Task: estimate the r2SCAN+rVV10 result for SnZnDy (space group P63/mmc, hexagonal) (remark: 4f moments left out).
Answer: magnetic moment per atom 0.0 Bohr magnetons per atom

Q: What does r2SCAN meta-GGA give for Ga5Pt3Sr2 (space group Ibam, orthorhombic)?
A: The magnetic moment per atom is 0.0 Bohr magnetons per atom.

Task: estimate the vdW-DF3-opt2 result for Lu(SH)S (space group Cmc21).
Answer: magnetic moment per atom 0.0 Bohr magnetons per atom

Task: estimate the r2SCAN meta-GGA result for strontium metavanadate (space group C2/m, monoclinic).
Answer: magnetic moment per atom 0.0 Bohr magnetons per atom

Task: estimate the r2SCAN+rVV10 result for MoSn7Ag16Te16Se8 (space group Pm, monoclinic) (remark: the magnetic order is undecided).
Answer: magnetic moment per atom 0.0 Bohr magnetons per atom

Q: What does r2SCAN meta-GGA give for α-iron disilicide (remark: the magnetic order is undecided)?
A: The magnetic moment per atom is 0.0 Bohr magnetons per atom.

Task: estimate the r2SCAN meta-GGA result for AlZnNi3Ca (space group P2/m, monoclinic).
Answer: magnetic moment per atom 0.0 Bohr magnetons per atom

Task: estimate the r2SCAN meta-GGA result for Ir7GaSr24O48 (space group P-1, triclinic) (remark: the magnetic order is undecided).
Answer: magnetic moment per atom 0.1 Bohr magnetons per atom